According to LAK on r²SCAN geometries, a Ga atom (neighbours O at 1.84, 1.86, 2.09 and 2.16 Å; H at 1.66 Å; nearest metal In at 3.03 Å; 1.66 Å from the defect) at an O vacancy holding one H (charge +1; as H on metal; the missing O was bonded to 2 In and 1 Ga; nearest metals Ga at 1.9 Å, In at 2.3 Å, In at 2.6 Å, Zn at 2.8 Å and In at 3.1 Å) in melt-quenched amorphous InGaZnO₄ (quench rate 270 K/ps) (remark: such values missed their lab check; a learned potential made the glass) has a ⁷¹Ga QCC (C_Q) of 21.5 MHz and a quadrupole asymmetry parameter η of 0.46.